Simulation summary

At the HSE06 level, a V_Ga center in zinc-blende GaSb (net spin 1 μB at charge -2 and 0 μB at charge -3) (remark: such values missed their lab check) shows a Franck–Condon relaxation energy in charge state -2 after a vertical transition from charge state -3 of 0.06 eV, a S (q = -2, from the q = -3 geometry) of 6.3, an effective mode energy in charge state -2, one-dimensional -2/-3 configuration coordinate of 9 meV, a Franck–Condon relaxation energy in charge state -3 after a vertical transition from charge state -2 of 0.08 eV, a S (q = -3, from the q = -2 geometry) of 7.8 and an effective mode energy in charge state -3, one-dimensional -2/-3 configuration coordinate of 10 meV. According to HSE06, a P_O center in β-Ga₂O₃ (on the O site with 4 Ga neighbours at a mean 2.01 Å, and after taking an electron on the O site with 3 Ga neighbours at a mean 1.87 Å, net spin 0 μB at charge +7 and 1 μB at charge +6) (remark: it has rearranged away from the named sites; the same atoms are lower as another defect; one charge is never the lowest (negative U); an unsure charge correction; such values missed their lab check) has a Franck–Condon relaxation energy in charge state +7 after a vertical transition from charge state +6 of 2.50 eV. At the DD-r2SCAN level, an Ag_Si center in alpha-quartz SiO₂ in P3₂21, trigonal (net spin 1 μB at charge -2 and 0 μB at charge -3, in a metastable form at charge -3) (remark: an unsure charge correction; such values missed their lab check) shows a Franck–Condon relaxation energy in charge state -2 after a vertical transition from charge state -3 of 2.11 eV and a Franck–Condon relaxation energy in charge state -3 after a vertical transition from charge state -2 of 1.58 eV. At the r2SCAN level, a Cu_Al center in rhombohedral perovskite LaAlO₃ (net spin 1 μB at charge +1 and 2 μB at charge 0) (remark: from an extrapolated curve; such values missed their lab check) shows a Franck–Condon relaxation energy in charge state +1 after a vertical transition from charge state 0 of 0.55 eV and a S (q = +1, from the q = 0 geometry) of 11. According to HSE06, a Rh_Sn center in rutile SnO₂ (net spin 2 μB at charge +1 and 1 μB at charge 0) (remark: such values missed their lab check) has a Franck–Condon relaxation energy in charge state +1 after a vertical transition from charge state 0 of 0.63 eV, a S (q = +1, from the q = 0 geometry) of 11, an effective mode energy in charge state +1, one-dimensional +1/0 configuration coordinate of 44 meV, a Franck–Condon relaxation energy in charge state 0 after a vertical transition from charge state +1 of 0.65 eV, a S (q = 0, from the q = +1 geometry) of 12 and an effective mode energy in charge state 0, one-dimensional +1/0 configuration coordinate of 46 meV. At the HISS level, Ca_Al–V_Al in wurtzite AlN (net spin 2 μB at charge -2 and 1 μB at charge -3, in a metastable form at charge -2) (remark: the pair isn't bound at some charges; such values missed their lab check) shows a Franck–Condon relaxation energy in charge state -2 after a vertical transition from charge state -3 of 0.86 eV, a S (q = -2, from the q = -3 geometry) of 13, an effective mode energy in charge state -2, one-dimensional -2/-3 configuration coordinate of 57 meV, a Franck–Condon relaxation energy in charge state -3 after a vertical transition from charge state -2 of 0.91 eV, a S (q = -3, from the q = -2 geometry) of 13 and an effective mode energy in charge state -3, one-dimensional -2/-3 configuration coordinate of 61 meV. At the HISS level, a Sb_Ga center in zinc-blende GaAs (net spin 1 μB at charge +1 and 0 μB at charge 0) (remark: such values missed their lab check) shows a Franck–Condon relaxation energy in charge state +1 after a vertical transition from charge state 0 of 0.18 eV, a S (q = +1, from the q = 0 geometry) of 17, an effective mode energy in charge state +1, one-dimensional +1/0 configuration coordinate of 10 meV, a Franck–Condon relaxation energy in charge state 0 after a vertical transition from charge state +1 of 0.15 eV, a S (q = 0, from the q = +1 geometry) of 13 and an effective mode energy in charge state 0, one-dimensional +1/0 configuration coordinate of 10 meV. At the HISS level, Sn_Si–Fᵢ in c-Si (net spin 1 μB at charge 0 and 0 μB at charge -1, in a metastable form at charge 0) (remark: one charge is never the lowest (negative U); such values missed their lab check) shows a Franck–Condon relaxation energy in charge state 0 after a vertical transition from charge state -1 of 0.22 eV, a S (q = 0, from the q = -1 geometry) of 8.7, an effective mode energy in charge state 0, one-dimensional 0/-1 configuration coordinate of 25 meV, a Franck–Condon relaxation energy in charge state -1 after a vertical transition from charge state 0 of 0.25 eV, a S (q = -1, from the q = 0 geometry) of 9.1 and an effective mode energy in charge state -1, one-dimensional 0/-1 configuration coordinate of 27 meV.